Simulation summary

Crystal & Symmetry & Case & Theory & Remark & Result \\
\hline
amorphous In-Ga mixed oxide with a molar In-to-Ga ratio of 1:5 & - & Ga atom (neighbours O at 1.90, 1.92, 1.94, 1.95 and 2.02 Å; H at 2.07 Å; nearest metal Ga at 2.90 Å; 2.07 Å from the defect) at interstitial H (charge 0; as H on metal; nearest metals Ga at 2.1 Å, Ga at 2.1 Å, Ga at 2.6 Å, Ga at 3.0 Å and Ga at 3.1 Å) & r2SCAN & a learned potential made the glass; this method's Ga and In couplings were 30 to 70% too small in two measured radicals; the isotropic part lacks core polarization; this form is never the stable one in HSE06 & A$_{iso}$(⁶⁹Ga) -131 MHz; principal value of A(⁶⁹Ga) with the smallest magnitude -116 MHz; principal ⁶⁹Ga hyperfine coupling constant of intermediate magnitude -137 MHz; largest-magnitude ⁶⁹Ga A-tensor principal component -140 MHz \\
5-layer stack of MoS2 in AbA BcB CaC BcB CbC stacking & - & stacking listed bottom to top, anions in uppercase & r2SCAN+rVV10 & not checked against measurements & average electrostatic potential at the atoms of layer 2 relative to those of layer 1 (layers numbered from the bottom) -47.1 mV; areal density of electrons transferred upward from layer 1 to layer 2 1.69 ×10¹² cm⁻²; average electrostatic potential at the atoms of layer 3 relative to those of layer 2 (layers numbered from the bottom) -55.1 mV; areal density of electrons transferred upward from layer 2 to layer 3 1.79 ×10¹² cm⁻²; average electrostatic potential at the atoms of layer 4 relative to those of layer 3 (layers numbered from the bottom) 53.9 mV; areal density of electrons transferred upward from layer 3 to layer 4 -1.78 ×10¹² cm⁻² \\
Ir (iridium) & Fm$\bar{3}$m, no. 225 & under [210] uniaxial tensile stress & RPBE & not checked against measurements; in r2SCAN an instability sets in before the peak & engineering strain at the peak of the tensile stress–strain curve 10 % \\
wurtzite BeO doped with 4.17% Mg on the cation sites & - & unstressed, disorder represented by a single Be$_{46}$Mg$_2$O$_{48}$ quasirandom cell & PBEsol & the same calculation in HSE06 missed its lab check & calculated band gap (counting any defect levels) 7.13 eV \\
CHCHCC* → CHCC* + CH* on Cu(111) & - & - & harmonic transition-state theory on rev-vdW-DF2 & this method missed its lab check on barriers & log10 k$_f$(200 °C) in s⁻¹ -7.2; log10 k$_f$(300 °C) in s⁻¹ -3.8; log10 k$_f$(400 °C) in s⁻¹ -1.3; log10(k$_{rev}$/s⁻¹) at 300 °C, per site at unit coverages 9.7 \\
bare Ru(0001) surface & - & surface Ru atom (bonded to 9 Ru, and to S of the adsorbate; level with the adsorbate-free surface's top heavy atom; one of 2 alike) beside reacted MeSH (split into CH3S (on Ru) and H (on Ru)), 0.99 nm⁻² coverage & RPBE ΔSCF on r2SCAN+rVV10 geometries & its lab check passed, but had no case like this; other products may be lower & Ru 3d5/2 core-level binding energy relative to E$_F$ (calibrated against one experimental peak) 279.73 eV; XPS chemical shift of Ru 3d5/2 from the substrate component -0.27 eV \\
gaseous RuMeF3 & - & name: trifluoro(methyl)ruthenium & CCSD(T)//ωB97X-D3(BJ) & not checked against measurements; a ground state's spin is unsure; lacks the spin-orbit correction & adiabatic ionisation energy to the rearranged cation 9.98 eV \\
P42/nmc-phase Hf$_{0.5}$Zr$_{0.5}$O$_2$ with 12.5% Y and 6.25% Ge cation substitution, compensated by vacancies on 3.12% of the O sites & - & unstressed, disorder represented by a single Hf$_{13}$Zr$_{13}$Y$_4$Ge$_2$O$_{62}$ quasirandom cell & LDA & not checked against measurements & calculated band gap (counting any defect levels) 3.91 eV \\